B33 NiTi in Cmcm, #63, biaxially strained by -0.5% in the (001) plane by GGA-PBEsol -> DOS within ~0.2 eV of E<sub>F</sub> 0.689 states/eV per atom, mean carrier speed at the Fermi energy 2.117 10⁵ m/s, ΔE vs. the undeformed cell 0.369 meV/atom, average of the two in-plane principal stresses (tension taken as positive) -0.982 GPa